Within transition-state theory on rev-vdW-DF2//r2SCAN+rVV10, bis(ethylcyclopentadienyl)ruthenium adsorbed on a full inhibitor layer of diethyl disulfide (bound by Et2S2 → 2 C2H5S*; 2.5 per nm²), less one molecule per cell, on bare Ru(0001) (1.57 nm² cell, gas at 10 Pa) (remark: not checked against measurements; with estimated vibrations) is found to have a log10 of the equilibrium fractional coverage of the molecular (non-dissociated) precursor state at 250 °C, ignoring its reactions of -5.9. Tetrakis(dimethylamido)hafnium adsorbed on a full inhibitor layer of bis(dimethylamino)dimethylsilane (bound by SiMe2(NMe2)2 → SiC6H17N2* + ½ H2; 0.7 per nm²) on clean cobalt (0001) surface (1.47 nm² supercell, gas pressure 10 Pa) was studied in transition-state theory on optB88-vdW//r2SCAN+rVV10 (remark: not checked against measurements; the inhibitors move aside, over an unknown barrier; with estimated vibrations), where its log10 of the equilibrium fractional coverage of the molecular (non-dissociated) precursor state at 250 °C, ignoring its reactions equals -0.9. MoO2Cl2 adsorbed on a full inhibitor layer of 3-hexyne (bound by hexyne → C6H9* + ½ H2; 3.3 per nm²), less one molecule per cell, on bare Mo(110) (1.54 nm² cell, gas at 10 Pa) was studied in transition-state theory on optB88-vdW//r2SCAN+rVV10 (remark: not checked against measurements; with estimated vibrations), where its log10 of the equilibrium fractional coverage of the molecular (non-dissociated) precursor state at 400 °C, ignoring its reactions equals 0.0. Within transition-state theory on ωB97M-V//r2SCAN+rVV10, tricarbonyl(trimethylenemethane)ruthenium adsorbed on a full inhibitor layer of benzenethiol (bound by PhSH + NH2* → C6H5S* + NH3; 3.4 per nm²) on amorphous Si3N4 with 4.3 NH2 and 4.3 NH per nm² (1.16 nm² cell, gas at 10 Pa) (remark: not checked against measurements; one patch of a glass that a learned potential made; the slab has a lower form; with estimated vibrations) is found to have a log10 of the equilibrium fractional coverage of the molecular (non-dissociated) precursor state at 250 °C, ignoring its reactions of -8.9. Within transition-state theory on rev-vdW-DF2//r2SCAN+rVV10, HfCl4 adsorbed on clean copper (111) surface (0.88 nm² supercell, gas pressure 10 Pa) (remark: this method missed its lab check on desorption) is found to have a log10 of the equilibrium fractional coverage of the molecular (non-dissociated) precursor state at 250 °C, ignoring its reactions of -6.5. Within transition-state theory on ωB97M-V//r2SCAN+rVV10, H2 adsorbed on methylated amorphous SiO2 (a model of SiOCH), with 2.8 Si-CH3 and 1.4 OH per nm², carrying the product of Ru(chd)(CO)3 → Ru(chd)(CO)2* + CO (1.45 nm² supercell, gas pressure 10 Pa) (remark: not checked against measurements; one patch of a glass that a learned potential made; the slab may have a lower form) is found to have a log10 of the equilibrium fractional coverage of the molecular (non-dissociated) precursor state at 250 °C, ignoring its reactions of -6.9. Within transition-state theory on r2SCAN+rVV10, WF6 adsorbed on pristine TiN(100) (1.16 nm² supercell, gas pressure 10 Pa) (remark: not checked against measurements) is found to have a log10 of the equilibrium fractional coverage of the molecular (non-dissociated) precursor state at 250 °C, ignoring its reactions of 0.0. Within transition-state theory on rev-vdW-DF2//r2SCAN+rVV10, MoCl5 adsorbed on a full inhibitor layer of iodoethane (bound by EtI + H* → C2H5* + HI; 4.5 per nm²), less one molecule per cell, on OH-terminated amorphous Al₂O₃ (7.2 OH nm⁻²) (1.11 nm² supercell, gas pressure 10 Pa) (remark: not checked against measurements; a better pose may have been missed; one patch of a glass that a learned potential made; the slab has a lower form; with estimated vibrations) is found to have a log10 of the equilibrium fractional coverage of the molecular (non-dissociated) precursor state at 400 °C, ignoring its reactions of -8.9. Bis(ethylbenzene)molybdenum adsorbed on a full inhibitor layer of butylphosphonic acid (bound by BuPO3H2 → PC4H10O3* + ½ H2; 5.4 per nm²) on clean tungsten (110) surface (1.48 nm² supercell, gas pressure 10 Pa) was studied in transition-state theory on rev-vdW-DF2//r2SCAN+rVV10 (remark: not checked against measurements; with estimated vibrations), where its log10 of the equilibrium fractional coverage of the molecular (non-dissociated) precursor state at 250 °C, ignoring its reactions equals -9.9. Aniline adsorbed on Si0.5Ge0.5(100), with OH on each dimer's Si and H on its Ge, on alternate sides of the row (1.22 nm² supercell, gas pressure 10 Pa) was studied in transition-state theory on ωB97M-V//r2SCAN+rVV10 (remark: not checked against measurements; one random arrangement of the alloy), where its log10 of the equilibrium fractional coverage of the molecular (non-dissociated) precursor state at 250 °C, ignoring its reactions equals -6.6. MoOCl4 adsorbed on 4H-SiC(0001) surface with one OH group bonded to each topmost Si (0.98 nm² supercell, gas pressure 10 Pa) was studied in transition-state theory on optB88-vdW//r2SCAN+rVV10 (remark: not checked against measurements; an electron probably moves on adsorption; on the hexagonally stacked one of this polytype's two terraces), where its log10 of the equilibrium fractional coverage of the molecular (non-dissociated) precursor state at 250 °C, ignoring its reactions equals -7.0. Within transition-state theory on HSE06-D3(BJ)//r2SCAN+rVV10, tris(acetylacetonato)ruthenium adsorbed on amorphous Ta2O5 with 4.7 OH per nm² (1.27 nm² cell, gas at 10 Pa) (remark: not checked against measurements; crowded by its periodic images; one patch of a glass that a learned potential made; the slab has a lower form) is found to have a log10 of the equilibrium fractional coverage of the molecular (non-dissociated) precursor state at 250 °C, ignoring its reactions of 0.0. Tetrakis(dimethylamido)hafnium adsorbed on a full inhibitor layer of aniline (bound by aniline + OH* → C6H6N* + H2O; 4.2 per nm²) on amorphous HfO2 with 6.7 OH per nm² (1.19 nm² cell, gas at 10 Pa) was studied in transition-state theory on ωB97M-V//r2SCAN+rVV10 (remark: not checked against measurements; one patch of a glass that a learned potential made; with estimated vibrations), where its log10 of the equilibrium fractional coverage of the molecular (non-dissociated) precursor state at 250 °C, ignoring its reactions equals -8.2.